Compound; Space group; Theory; Volume per atom [Å³ per atom]
CaPdSe2O6; C2/c; DFT-HSE06; 15.0
BiPbSe2F; P4/nmm; DFT-HSE06; 25.2